DFT results

| Compound | Symmetry | Functional | Result |
|---|---|---|---|
| Co₂NbY₂ | Immm | r²SCAN | Y 4d partial density of states at the Fermi level per eV per Y atom 0.62; Nb 4d partial density of states at the Fermi level per eV per Nb atom 0.89; Co 3d partial density of states at the Fermi level per eV per Co atom 0.56 |
| AuCa₃Pd₂ | Cmmm | r²SCAN | Ca 3d partial density of states at the Fermi level per eV per Ca atom 0.23; Pd 4d partial density of states at the Fermi level per eV per Pd atom 0.067; Au 5d partial density of states at the Fermi level per eV per Au atom 0.031 |
| Ag₃Ba₂PdSn₄ | P4̄m2 | r²SCAN | Ba 5d partial density of states at the Fermi level per eV per Ba atom 0.59; Pd 4d partial density of states at the Fermi level per eV per Pd atom 0.34; Ag 4d partial density of states at the Fermi level per eV per Ag atom 0.078; Sn 5s partial density of states at the Fermi level per eV per Sn atom 0.061; Sn 5p partial density of states at the Fermi level per eV per Sn atom 0.64 |
| NiO₈Tc₂Tl | C2/m | r2SCAN+U | Tl 6s partial density of states at the Fermi level per eV per Tl atom 0.006; Tl 6p partial density of states at the Fermi level per eV per Tl atom 0.077; Ni 3d partial density of states at the Fermi level per eV per Ni atom 0.35; Tc 4d partial density of states at the Fermi level per eV per Tc atom 0.89; O 2p partial density of states at the Fermi level per eV per O atom 0.20 |
| MgNi₆V | P4/mmm | r²SCAN | V 3d partial density of states at the Fermi level per eV per V atom 0.29; Ni 3d partial density of states at the Fermi level per eV per Ni atom 0.70 |
| Cu₂GeSiY | I4mm | r²SCAN | Y 4d partial density of states at the Fermi level per eV per Y atom 0.37; Cu 3d partial density of states at the Fermi level per eV per Cu atom 0.081; Ge 4s partial density of states at the Fermi level per eV per Ge atom 0.016; Ge 4p partial density of states at the Fermi level per eV per Ge atom 0.23; Si 3p partial density of states at the Fermi level per eV per Si atom 0.22 |
| Ca₅LaMg₄ | P4/mmm | r²SCAN | Ca 3d partial density of states at the Fermi level per eV per Ca atom 0.73; La 5d partial density of states at the Fermi level per eV per La atom 1.36; La 4f partial density of states at the Fermi level per eV per La atom 0.11 |
| Hf₄IrNi₃ | Pmm2 | r²SCAN | Hf 5d partial density of states at the Fermi level per eV per Hf atom 0.78; Ni 3d partial density of states at the Fermi level per eV per Ni atom 0.25; Ir 5d partial density of states at the Fermi level per eV per Ir atom 0.24 |
| LaPd₅Sb₂ | Immm | r²SCAN | La 5d partial density of states at the Fermi level per eV per La atom 0.64; La 4f partial density of states at the Fermi level per eV per La atom 0.098; Pd 4d partial density of states at the Fermi level per eV per Pd atom 0.39; Sb 5s partial density of states at the Fermi level per eV per Sb atom 0.050; Sb 5p partial density of states at the Fermi level per eV per Sb atom 0.62 |
| Zr3Pd7Si4 | C2/m | r²SCAN | Zr 4d partial density of states at the Fermi level per eV per Zr atom 0.88; Pd 4d partial density of states at the Fermi level per eV per Pd atom 0.28; Si 3p partial density of states at the Fermi level per eV per Si atom 0.37 |
| AsLa₂Rh₄Sb₃ | P4̄m2 | r²SCAN | As 4p partial density of states at the Fermi level per eV per As atom 0.19 |
| Mg5Al2 | C2/m | r²SCAN | Al 3p partial density of states at the Fermi level per eV per Al atom 0.46 |